Relaxed structures from a DFT study of these cases:
- a Si dangling bond (backed by three O) with added H near the interface of SiO2 on Si(001) under 1.5% biaxial tension
- a Si dangling bond (backed by three O) near the interface of SiO2 on Si(001) under 1.5% biaxial tension

They can include metastable forms and reference structures, such as a clean host or a free molecule. Learned potentials proposed many of the starting structures, and made any amorphous part.

A periodic cell (H7O69Si133, charge -1), relaxed in r2SCAN:
209
Lattice="11.0519 0 0 0 11.0519 0 0.5807 0.1501 29.684" pbc="T T T"
O 2.858 8.27 0.177
O 8.458 2.7 0.258
Si 4.476 4.107 0.643
Si 1.702 7.156 0.596
Si 3.985 9.398 0.637
Si 1.311 1.24 0.709
Si 7.584 7.46 0.746
Si 9.298 9.2 0.712
Si 7.369 1.553 0.754
Si 9.586 3.774 0.828
Si 2.889 5.46 1.834
Si 8.454 5.561 1.929
Si 0.098 8.284 1.935
Si 5.676 8.291 1.919
Si 5.771 2.76 2.045
Si 2.87 11.036 1.961
Si 8.436 10.971 2.056
Si 0.062 2.614 2.154
Si 4.296 6.839 3.236
Si 4.292 1.366 3.297
Si 1.516 4.119 3.282
Si 9.858 6.856 3.332
Si 1.468 9.671 3.315
Si 7.087 4.198 3.357
Si 6.953 9.685 3.362
Si 9.779 1.253 3.476
Si 2.901 2.754 4.641
Si 2.897 8.251 4.591
Si 8.406 8.266 4.635
Si 8.423 2.755 4.701
Si 0.167 5.489 4.681
Si 5.648 5.524 4.676
Si 5.622 11.063 4.713
Si 0.142 10.983 4.767
Si 1.519 1.377 6.024
Si 7.016 1.398 6.04
Si 4.268 4.14 6.011
Si 9.823 4.12 6.03
Si 1.536 6.896 6.001
Si 7.031 6.911 6.015
Si 4.236 9.645 5.999
Si 9.769 9.621 6.046
Si 8.42 5.514 7.345
Si 11.19 2.746 7.385
Si 5.643 2.778 7.372
Si 2.899 5.526 7.37
Si 5.638 8.296 7.358
Si 11.178 8.255 7.356
Si 2.878 11.039 7.359
Si 8.403 11.051 7.372
Si 4.253 1.392 8.686
Si 9.786 1.378 8.735
Si 1.515 4.139 8.716
Si 7.036 4.156 8.713
Si 4.271 6.92 8.729
Si 9.799 6.884 8.699
Si 1.483 9.665 8.702
Si 7.001 9.69 8.715
Si 11.175 5.51 10.048
Si 8.399 8.277 10.011
Si 5.614 11.099 10.045
Si 2.905 2.768 10.059
Si 8.4 2.779 10.078
Si 5.668 5.54 10.065
Si 2.868 8.312 10.064
Si 11.171 11.04 10.068
Si 1.524 1.383 11.394
Si 6.962 1.433 11.416
Si 4.29 4.161 11.412
Si 9.798 4.163 11.423
Si 1.498 6.889 11.392
Si 7.043 6.93 11.412
Si 9.752 9.644 11.368
Si 4.229 9.746 11.399
Si 11.208 2.766 12.712
Si 2.925 5.548 12.745
Si 11.107 8.226 12.704
Si 5.634 8.365 12.674
Si 8.324 11.028 12.658
Si 5.63 2.835 12.848
Si 8.425 5.555 12.791
Si 2.871 11.103 12.822
Si 9.729 1.356 13.899
Si 4.301 7.021 14.041
Si 1.424 9.6 13.994
Si 1.551 4.145 14.073
Si 6.963 9.703 14.083
Si 4.242 1.467 14.237
Si 7.047 4.246 14.201
Si 9.782 6.916 14.194
Si 11.01 10.943 15.223
Si 8.504 2.741 15.351
Si 11.242 5.484 15.445
Si 2.823 8.312 15.372
Si 5.796 5.88 15.475
Si 8.343 8.358 15.461
Si 5.65 11.102 15.504
Si 3.048 3.059 15.598
O 1.017 0.914 15.949
Si 10.25 3.704 16.624
Si 7.37 1.209 16.731
Si 4.227 4.747 16.685
Si 1.772 6.684 16.75
Si 4.048 9.802 16.689
Si 9.492 9.943 16.713
Si 6.956 7.297 17.04
Si 0.803 2.049 17.089
O 2.317 2.66 17.064
O 8.45 11.117 17.233
O 3.01 5.72 17.255
H 3.133 10.745 17.393
O 5.074 4.094 17.906
O 6.869 2.126 17.98
H 9.836 4.095 17.985
O 1.004 7.333 18.035
O 10.111 9.166 18.015
Si 5.444 8.731 18.178
O 11.357 1.264 18.41
Si 6.418 3.55 18.628
O 7.641 4.631 18.567
O 9.615 6.623 18.734
Si 10.699 7.842 18.765
Si 8.031 6.194 18.901
O 6.093 10.032 18.954
O 4.843 7.738 19.34
Si 11.163 1.267 20.024
O 6.018 3.311 20.134
O 11.093 8.315 20.256
O 4.935 0.976 20.423
O 9.579 1.251 20.421
Si 5.786 10.672 20.431
O 0.887 2.593 20.499
O 7.691 6.493 20.454
O 0.735 10.92 20.586
O 3.488 3.026 20.934
Si 4.622 7.99 20.945
O 7.241 10.986 21.041
Si 5.001 2.475 21.066
O 1.8 5.022 21.16
O 4.842 9.583 21.195
Si 11.089 9.605 21.25
O 3.146 7.412 21.291
Si 1.983 3.4 21.386
Si 8.736 0.322 21.484
O 9.554 9.974 21.602
Si 7.001 6.312 21.949
O 5.7 7.275 21.875
Si 2.499 6.155 22.097
O 6.558 4.839 22.26
O 5.633 2.509 22.53
O 0.823 9.222 22.6
O 8.677 1.099 22.878
O 1.641 2.936 22.89
O 3.668 5.361 22.879
O 7.952 6.963 23.117
O 1.438 6.737 23.171
Si 6.597 3.535 23.466
H 8.067 3.782 23.488
H 2.119 3.344 23.622
Si 0.727 8.073 23.736
O 10.249 7.745 24.066
Si 8.093 1.136 24.396
Si 4.137 5.102 24.399
O 5.526 4.335 24.489
Si 8.797 7.191 24.469
O 6.938 2.206 24.611
O 7.514 10.673 24.682
O 2.885 4.22 25.022
O 4.188 6.553 25.123
O 1.443 8.595 25.08
O 9.451 1.421 25.293
O 8.974 5.776 25.261
O 8.139 8.268 25.513
O 5.633 8.797 25.505
H 2.958 10.574 25.549
Si 7.094 9.503 25.701
O 0.832 2.681 25.847
Si 4.706 7.644 26.186
Si 2.283 9.434 26.176
Si 10.387 2.201 26.337
Si 2.124 3.563 26.288
Si 9.181 5.149 26.73
O 9.624 3.583 26.766
O 3.408 8.416 26.804
O 3.216 2.628 27.036
O 5.458 4.099 27.17
O 7.054 10.233 27.173
O 1.678 4.772 27.267
O 5.559 6.801 27.302
O 1.264 10.021 27.31
O 10.668 1.123 27.545
O 5.437 1.373 27.489
O 7.787 5.311 27.544
O 10.37 6.018 27.461
Si 4.675 2.783 27.711
Si 6.2 5.398 27.812
Si 6.266 0.163 28.187
Si 0.644 5.516 28.251
Si 11.295 10.854 28.252
O 10.153 9.835 28.829
O 1.462 6.722 28.973
H 7.865 7.368 28.999
O 5.217 10.284 29.016
O 7.341 0.891 29.159
O 4.484 3.103 29.304
O 11.166 4.435 29.332
H 2.416 2.288 29.361
O 5.952 5.31 29.428
O 0.994 0.257 29.616

A periodic cell (H7O69Si133, net moment 1 μB), relaxed in r2SCAN:
209
Lattice="11.0519 0 0 0 11.0519 0 0.5807 0.1501 29.684" pbc="T T T"
O 2.855 8.317 0.162
O 8.45 2.742 0.259
Si 4.459 4.179 0.65
Si 1.695 7.216 0.609
Si 3.982 9.448 0.629
Si 1.316 1.28 0.708
Si 9.297 9.246 0.72
Si 7.358 1.602 0.766
Si 9.568 3.817 0.847
Si 7.587 7.502 0.756
Si 2.872 5.507 1.846
Si 8.449 5.601 1.95
Si 5.672 8.333 1.914
Si 2.869 0.022 1.966
Si 5.762 2.817 2.043
Si 0.096 8.332 1.95
Si 8.427 11.012 2.061
Si 0.056 2.645 2.151
Si 4.299 6.874 3.239
Si 4.295 1.403 3.298
Si 1.513 4.144 3.287
Si 9.865 6.889 3.343
Si 1.475 9.705 3.328
Si 7.086 4.23 3.372
Si 6.954 9.712 3.368
Si 9.781 1.282 3.48
Si 2.903 2.778 4.647
Si 2.901 8.277 4.6
Si 8.409 8.29 4.643
Si 5.625 0.039 4.716
Si 8.425 2.778 4.71
Si 0.17 5.512 4.689
Si 5.647 5.553 4.685
Si 0.144 11.011 4.775
Si 1.527 1.395 6.032
Si 7.025 1.413 6.048
Si 9.831 4.136 6.039
Si 4.275 4.156 6.019
Si 1.547 6.911 6.008
Si 7.04 6.928 6.024
Si 4.247 9.665 6.006
Si 9.778 9.637 6.054
Si 0.146 2.757 7.393
Si 5.651 2.788 7.379
Si 2.908 5.536 7.379
Si 8.428 5.524 7.354
Si 5.648 8.309 7.366
Si 11.188 8.265 7.363
Si 2.886 11.05 7.366
Si 8.413 11.061 7.381
Si 4.268 1.394 8.696
Si 9.802 1.38 8.742
Si 1.531 4.141 8.725
Si 7.051 4.157 8.721
Si 4.288 6.922 8.736
Si 9.815 6.886 8.707
Si 1.499 9.667 8.709
Si 7.018 9.692 8.725
Si 8.415 8.273 10.021
Si 2.919 2.765 10.069
Si 8.416 2.774 10.087
Si 5.684 5.536 10.072
Si 11.191 5.506 10.057
Si 2.885 8.309 10.07
Si 11.187 11.036 10.075
Si 5.629 11.094 10.055
Si 1.544 1.369 11.404
Si 6.984 1.418 11.425
Si 4.313 4.149 11.421
Si 9.82 4.149 11.432
Si 1.523 6.878 11.398
Si 7.067 6.915 11.42
Si 9.775 9.634 11.377
Si 4.252 9.731 11.41
Si 11.227 2.746 12.725
Si 11.134 8.21 12.708
Si 5.659 8.343 12.684
Si 8.343 11.008 12.67
Si 2.95 5.533 12.752
Si 8.448 5.535 12.8
Si 2.893 11.085 12.831
Si 5.653 2.814 12.856
Si 9.748 1.329 13.914
Si 1.454 9.573 14.004
Si 1.585 4.119 14.075
Si 4.335 6.993 14.057
Si 6.991 9.671 14.097
Si 4.272 1.438 14.246
Si 7.076 4.216 14.21
Si 9.817 6.891 14.194
Si 11.04 10.914 15.229
Si 8.522 2.709 15.372
Si 11.275 5.457 15.442
Si 2.857 8.283 15.382
Si 5.83 5.838 15.494
Si 8.385 8.323 15.472
Si 5.677 11.067 15.517
Si 3.088 3.033 15.6
O 1.058 0.897 15.925
Si 10.278 3.682 16.622
Si 7.394 1.165 16.749
Si 4.263 4.708 16.709
Si 1.812 6.644 16.742
Si 4.093 9.754 16.712
Si 9.526 9.909 16.73
Si 0.838 2.031 17.062
O 2.352 2.636 17.068
Si 7.017 7.234 17.057
O 3.046 5.685 17.271
O 8.474 11.073 17.26
H 3.194 10.68 17.461
O 6.865 2.051 18.019
O 5.087 4.056 17.96
H 9.873 4.058 17.993
O 1.043 7.291 18.03
O 10.13 9.115 18.039
Si 5.496 8.656 18.185
O 11.402 1.224 18.378
Si 6.411 3.465 18.673
O 7.644 4.535 18.674
O 9.664 6.552 18.747
Si 10.738 7.784 18.757
Si 8.088 6.102 18.916
O 6.109 9.946 19.026
O 4.909 7.628 19.335
Si 11.135 1.213 19.967
O 5.958 3.156 20.179
O 9.537 1.154 20.305
O 11.156 8.243 20.253
O 0.755 2.565 20.523
O 7.82 6.367 20.512
Si 5.804 10.527 20.515
O 4.846 0.775 20.566
O 0.724 10.887 20.561
O 3.365 2.908 20.788
Si 4.691 7.78 20.94
Si 4.849 2.335 21.017
O 1.747 4.975 21.122
O 7.22 10.987 21.124
Si 11.106 9.553 21.208
Si 1.904 3.351 21.342
O 3.162 7.34 21.253
O 5.05 9.326 21.326
Si 8.765 0.24 21.416
O 9.543 9.874 21.509
O 5.65 6.808 21.8
Si 2.44 6.12 22.043
Si 7.13 6.183 21.973
O 7.07 4.624 22.443
O 5.34 2.537 22.549
O 0.821 9.229 22.587
O 8.858 1.023 22.816
O 1.663 2.899 22.871
O 3.588 5.314 22.853
O 1.402 6.73 23.119
O 7.885 7.03 23.133
H 10.171 4.076 23.287
Si 6.31 3.533 23.387
H 2.094 3.371 23.592
Si 0.718 8.072 23.71
O 10.235 7.744 24.02
O 7.319 2.593 24.239
Si 8.225 1.245 24.276
O 5.408 4.377 24.436
Si 4.02 5.191 24.394
Si 8.764 7.304 24.466
O 7.357 10.966 24.677
O 4.189 6.659 25.038
O 2.803 4.331 25.051
O 1.427 8.567 25.064
O 9.48 1.496 25.271
O 8.858 5.908 25.303
O 8.158 8.517 25.379
O 5.628 8.903 25.445
H 2.884 10.606 25.455
Si 7.052 9.684 25.645
O 0.818 2.751 25.877
Si 4.708 7.741 26.133
Si 2.242 9.474 26.132
Si 2.098 3.634 26.332
Si 10.379 2.276 26.362
O 9.581 3.657 26.725
Si 9.148 5.231 26.747
O 3.408 8.495 26.757
O 3.223 2.695 27.014
O 5.447 4.175 27.136
O 7.036 10.333 27.141
O 5.569 6.872 27.218
O 1.218 10.074 27.247
O 1.673 4.83 27.32
O 10.367 6.08 27.437
O 10.628 1.176 27.545
O 5.449 1.458 27.458
O 7.769 5.363 27.583
Si 4.673 2.859 27.711
Si 6.175 5.477 27.805
Si 6.25 0.238 28.19
Si 11.281 10.9 28.24
Si 0.619 5.587 28.278
O 10.153 9.882 28.831
O 1.433 6.796 28.986
H 7.876 7.409 29.006
O 5.2 10.349 28.996
O 7.329 0.954 29.157
O 4.489 3.174 29.292
O 11.116 4.499 29.329
H 2.434 2.344 29.38
O 5.883 5.41 29.406
O 1.028 0.305 29.568

A periodic cell (H7O69Si133, charge +1), relaxed in r2SCAN:
209
Lattice="11.0519 0 0 0 11.0519 0 0.5807 0.1501 29.684" pbc="T T T"
O 2.845 8.326 0.146
O 8.431 2.757 0.246
Si 1.687 7.229 0.609
Si 3.975 9.451 0.632
Si 1.321 1.278 0.701
Si 4.463 4.18 0.663
Si 9.291 9.242 0.731
Si 7.353 1.607 0.776
Si 9.544 3.835 0.843
Si 7.581 7.505 0.768
Si 2.87 5.517 1.838
Si 5.665 8.339 1.916
Si 2.869 0.025 1.968
Si 8.439 5.607 1.967
Si 0.091 8.334 1.958
Si 0.058 2.662 2.121
Si 5.758 2.816 2.054
Si 8.427 11.018 2.06
Si 4.294 6.882 3.24
Si 4.29 1.404 3.305
Si 1.512 4.151 3.279
Si 1.472 9.711 3.33
Si 7.078 4.233 3.383
Si 9.862 6.893 3.352
Si 6.952 9.719 3.367
Si 9.785 1.299 3.465
Si 2.897 2.784 4.645
Si 2.897 8.283 4.602
Si 8.405 8.297 4.645
Si 5.623 0.042 4.719
Si 8.425 2.782 4.709
Si 0.169 5.513 4.69
Si 5.638 5.559 4.688
Si 0.14 11.023 4.768
Si 1.524 1.4 6.031
Si 7.025 1.416 6.048
Si 9.83 4.139 6.039
Si 4.269 4.16 6.019
Si 1.544 6.915 6.009
Si 7.035 6.932 6.024
Si 9.775 9.647 6.049
Si 4.244 9.668 6.007
Si 5.648 2.791 7.376
Si 11.195 2.76 7.393
Si 2.904 5.54 7.38
Si 8.425 5.528 7.352
Si 5.645 8.312 7.366
Si 11.184 8.271 7.358
Si 2.883 11.055 7.364
Si 8.41 11.065 7.381
Si 4.265 1.397 8.693
Si 9.799 1.382 8.742
Si 1.527 4.143 8.724
Si 7.049 4.159 8.718
Si 4.285 6.924 8.735
Si 9.812 6.89 8.703
Si 1.496 9.67 8.707
Si 7.015 9.694 8.724
Si 8.412 8.275 10.019
Si 2.916 2.766 10.068
Si 8.413 2.776 10.084
Si 5.681 5.537 10.07
Si 11.188 5.509 10.053
Si 2.883 8.311 10.067
Si 11.184 11.038 10.073
Si 5.626 11.096 10.052
Si 1.541 1.371 11.402
Si 6.982 1.419 11.421
Si 4.311 4.149 11.418
Si 9.818 4.151 11.428
Si 1.521 6.878 11.392
Si 7.065 6.916 11.417
Si 9.772 9.635 11.375
Si 4.249 9.733 11.407
Si 11.222 2.747 12.723
Si 2.947 5.533 12.747
Si 11.132 8.21 12.701
Si 5.656 8.344 12.68
Si 8.34 11.009 12.666
Si 8.445 5.535 12.796
Si 2.89 11.085 12.828
Si 5.65 2.812 12.852
Si 9.743 1.33 13.913
Si 1.45 9.572 13.998
Si 1.583 4.12 14.071
Si 4.33 6.994 14.051
Si 6.988 9.672 14.092
Si 4.27 1.436 14.242
Si 7.075 4.212 14.203
Si 9.818 6.889 14.187
Si 11.039 10.914 15.223
Si 8.517 2.708 15.375
Si 11.273 5.457 15.441
Si 2.851 8.282 15.377
Si 5.824 5.831 15.482
Si 8.39 8.327 15.461
Si 5.675 11.065 15.515
Si 3.088 3.033 15.593
O 1.063 0.893 15.918
Si 10.277 3.679 16.618
Si 4.258 4.707 16.703
Si 1.812 6.642 16.74
Si 4.09 9.749 16.709
Si 9.525 9.911 16.726
Si 7.39 1.16 16.75
Si 0.842 2.03 17.048
Si 7.017 7.23 17.032
O 2.354 2.635 17.065
O 3.046 5.686 17.274
O 8.472 11.071 17.266
H 3.2 10.666 17.48
O 6.855 2.036 18.034
H 9.886 4.049 17.996
O 5.079 4.051 17.96
O 1.047 7.291 18.036
O 10.126 9.117 18.043
Si 5.501 8.643 18.166
O 0.359 1.218 18.369
Si 6.405 3.46 18.66
O 7.644 4.524 18.661
O 9.664 6.547 18.744
Si 10.736 7.782 18.746
Si 8.089 6.092 18.876
O 6.117 9.929 19.018
O 4.93 7.613 19.335
Si 11.14 1.203 19.95
O 5.959 3.179 20.184
O 9.541 1.139 20.292
O 11.137 8.232 20.257
O 0.754 2.551 20.527
O 7.821 6.337 20.494
Si 5.81 10.517 20.497
O 4.862 0.773 20.552
O 0.724 10.878 20.555
O 3.369 2.891 20.827
Si 4.699 7.781 20.928
Si 4.861 2.328 21.004
O 1.755 4.964 21.116
O 7.224 10.966 21.122
Si 11.105 9.548 21.196
Si 1.897 3.337 21.345
O 3.175 7.333 21.254
O 5.055 9.323 21.324
Si 8.765 0.238 21.401
O 9.55 9.878 21.548
O 5.659 6.811 21.814
Si 7.13 6.178 21.935
Si 2.456 6.105 22.027
O 5.375 2.518 22.542
O 7.125 4.652 22.531
O 0.821 9.221 22.581
O 8.834 1.05 22.793
O 3.604 5.303 22.847
O 1.625 2.917 22.881
O 1.422 6.716 23.117
O 7.93 7.036 23.098
Si 6.305 3.516 23.394
H 2.088 3.373 23.591
Si 0.782 8.074 23.703
O 10.297 7.714 24.083
Si 8.238 1.246 24.264
O 7.351 2.621 24.266
O 5.404 4.361 24.442
Si 4.019 5.19 24.391
Si 8.784 7.424 24.385
H 8.469 5.148 24.593
O 7.378 10.959 24.672
O 4.208 6.657 25.032
O 2.795 4.348 25.054
O 1.482 8.578 25.05
O 9.508 1.482 25.243
O 8.841 5.815 25.199
O 8.17 8.51 25.39
O 5.651 8.89 25.433
H 2.912 10.629 25.484
Si 7.045 9.703 25.658
O 0.82 2.763 25.891
Si 4.717 7.738 26.131
Si 2.27 9.486 26.143
Si 2.112 3.639 26.339
Si 10.403 2.227 26.357
O 9.552 3.61 26.694
Si 9.176 5.162 26.823
O 3.431 8.5 26.759
O 3.244 2.7 26.997
O 5.477 4.169 27.131
O 7.04 10.337 27.145
O 5.58 6.872 27.214
O 1.22 10.056 27.244
O 1.687 4.827 27.337
O 10.4 6.088 27.304
O 10.632 1.143 27.537
O 5.459 1.458 27.451
O 7.772 5.403 27.524
Si 4.687 2.858 27.714
Si 6.165 5.479 27.816
Si 6.249 0.242 28.205
Si 0.624 5.611 28.26
Si 11.288 10.87 28.254
O 10.154 9.856 28.827
O 1.409 6.823 28.968
H 7.884 7.411 29.013
O 5.196 10.347 28.988
O 7.331 0.96 29.156
H 2.435 2.318 29.346
O 4.489 3.189 29.283
O 10.998 4.553 29.255
O 5.917 5.398 29.409
O 1.031 0.292 29.568

A periodic cell (H7O69Si133, charge +1), relaxed in r2SCAN:
209
Lattice="11.0519 0 0 0 11.0519 0 0.5807 0.1501 29.684" pbc="T T T"
O 2.832 8.317 0.143
O 8.429 2.732 0.235
Si 1.675 7.227 0.631
Si 3.969 9.441 0.618
Si 1.32 1.289 0.708
Si 4.451 4.184 0.663
Si 9.288 9.247 0.733
Si 7.342 1.596 0.779
Si 9.547 3.804 0.836
Si 7.581 7.506 0.761
Si 2.86 5.513 1.848
Si 8.449 5.601 1.943
Si 5.66 8.334 1.91
Si 2.868 0.021 1.959
Si 5.752 2.818 2.049
Si 0.087 8.344 1.969
Si 0.049 2.65 2.141
Si 8.418 11.014 2.068
Si 4.291 6.879 3.241
Si 4.286 1.403 3.3
Si 1.503 4.147 3.287
Si 9.857 6.889 3.347
Si 1.473 9.716 3.334
Si 7.084 4.233 3.371
Si 6.943 9.712 3.368
Si 9.776 1.289 3.479
Si 2.894 2.78 4.646
Si 2.895 8.282 4.602
Si 8.398 8.291 4.643
Si 5.617 0.041 4.717
Si 8.419 2.781 4.71
Si 0.162 5.514 4.692
Si 5.641 5.556 4.683
Si 0.139 11.02 4.776
Si 1.52 1.401 6.035
Si 7.019 1.415 6.048
Si 9.824 4.139 6.041
Si 4.269 4.158 6.016
Si 1.54 6.915 6.009
Si 7.031 6.93 6.025
Si 4.24 9.668 6.008
Si 9.771 9.641 6.05
Si 5.644 2.79 7.378
Si 11.191 2.761 7.394
Si 2.903 5.539 7.377
Si 8.42 5.527 7.354
Si 5.641 8.312 7.366
Si 11.18 8.269 7.361
Si 2.879 11.054 7.366
Si 8.406 11.064 7.379
Si 4.26 1.397 8.695
Si 9.795 1.383 8.741
Si 1.525 4.144 8.723
Si 7.044 4.159 8.719
Si 4.281 6.925 8.735
Si 9.808 6.889 8.705
Si 1.492 9.67 8.708
Si 7.011 9.694 8.723
Si 8.408 8.276 10.018
Si 2.912 2.767 10.068
Si 8.41 2.778 10.084
Si 5.677 5.539 10.071
Si 11.185 5.509 10.054
Si 2.879 8.312 10.068
Si 11.18 11.04 10.074
Si 5.622 11.096 10.052
Si 1.536 1.373 11.404
Si 6.978 1.421 11.419
Si 4.307 4.151 11.418
Si 9.815 4.152 11.43
Si 1.517 6.88 11.392
Si 7.06 6.918 11.419
Si 9.767 9.636 11.374
Si 4.245 9.733 11.408
Si 11.219 2.75 12.726
Si 2.943 5.536 12.746
Si 11.125 8.211 12.7
Si 5.652 8.345 12.683
Si 8.336 11.012 12.665
Si 5.649 2.816 12.85
Si 8.442 5.537 12.798
Si 2.886 11.088 12.828
Si 9.737 1.332 13.914
Si 1.443 9.574 13.994
Si 1.579 4.126 14.073
Si 4.327 6.992 14.051
Si 6.985 9.677 14.093
Si 4.269 1.441 14.239
Si 7.072 4.214 14.206
Si 9.814 6.893 14.191
Si 11.035 10.918 15.223
Si 8.513 2.711 15.378
Si 11.269 5.46 15.447
Si 2.843 8.281 15.369
Si 5.823 5.834 15.486
Si 8.387 8.335 15.462
Si 5.671 11.071 15.514
Si 3.094 3.042 15.589
O 1.063 0.903 15.903
Si 10.276 3.679 16.623
Si 4.259 4.713 16.713
Si 1.808 6.649 16.744
Si 4.077 9.754 16.693
Si 9.523 9.919 16.731
Si 7.383 1.167 16.756
Si 0.85 2.034 17.041
Si 7.013 7.237 17.031
O 2.361 2.639 17.058
O 3.042 5.691 17.275
O 8.467 11.079 17.269
H 3.186 10.669 17.464
O 6.849 2.046 18.037
H 9.883 4.043 18.001
O 5.07 4.056 17.975
O 1.049 7.306 18.038
O 10.124 9.127 18.047
Si 5.478 8.643 18.15
O 0.39 1.216 18.364
Si 6.401 3.468 18.673
O 7.637 4.535 18.66
O 9.665 6.549 18.72
Si 10.732 7.787 18.747
Si 8.088 6.103 18.875
O 6.081 9.937 18.995
O 4.9 7.614 19.312
Si 11.192 1.18 19.946
O 5.97 3.182 20.199
O 9.591 1.124 20.284
O 11.117 8.23 20.264
O 0.827 2.508 20.542
O 7.83 6.373 20.479
Si 5.832 10.49 20.497
O 0.776 10.85 20.534
O 4.923 0.768 20.621
Si 4.694 7.761 20.912
O 3.428 2.864 20.973
Si 4.934 2.319 21.079
O 1.786 4.934 21.118
O 7.285 10.882 21.068
O 3.167 7.322 21.248
Si 11.153 9.54 21.213
O 5.071 9.297 21.316
Si 8.796 0.232 21.383
Si 1.929 3.317 21.392
O 9.626 9.919 21.628
O 5.646 6.772 21.771
Si 7.148 6.213 21.933
Si 2.462 6.092 22.029
O 7.154 4.674 22.496
O 5.533 2.494 22.594
O 0.909 9.197 22.569
O 8.758 1.121 22.738
O 3.616 5.294 22.85
O 1.589 2.939 22.93
O 1.424 6.684 23.122
O 7.886 7.126 23.063
Si 6.396 3.579 23.424
H 2.06 3.413 23.623
Si 0.764 8.046 23.688
O 10.266 7.748 23.986
Si 8.222 1.259 24.226
O 7.449 2.709 24.374
O 5.438 4.386 24.449
Si 4.051 5.208 24.385
Si 8.764 7.403 24.381
O 7.323 11.03 24.659
O 4.223 6.679 25.018
O 2.828 4.369 25.072
O 1.443 8.53 25.064
O 9.55 1.435 25.181
O 8.784 6.001 25.252
O 8.193 8.612 25.313
O 5.647 8.918 25.439
H 2.872 10.597 25.433
Si 7.05 9.73 25.626
O 0.781 2.892 25.939
H 8.551 3.345 25.863
Si 4.726 7.755 26.123
Si 2.249 9.458 26.118
Si 10.444 2.168 26.286
O 9.33 3.612 26.418
Si 2.154 3.685 26.364
Si 9.097 5.37 26.684
O 3.425 8.5 26.75
O 3.243 2.682 26.992
O 5.477 4.167 27.135
O 7.054 10.363 27.121
O 5.585 6.878 27.206
O 1.214 10.061 27.227
O 10.44 5.97 27.306
O 1.784 4.857 27.395
O 10.634 1.149 27.503
O 5.463 1.46 27.454
O 7.775 5.376 27.573
Si 4.687 2.855 27.717
Si 6.159 5.487 27.818
Si 6.25 0.232 28.196
Si 11.294 10.863 28.247
Si 0.645 5.56 28.293
O 10.152 9.87 28.827
O 1.353 6.804 29.025
H 7.882 7.427 29.003
O 5.195 10.328 28.97
O 7.326 0.946 29.159
O 11.038 4.444 29.236
O 4.481 3.191 29.283
H 2.431 2.349 29.371
O 5.888 5.412 29.408
O 1.031 0.321 29.544
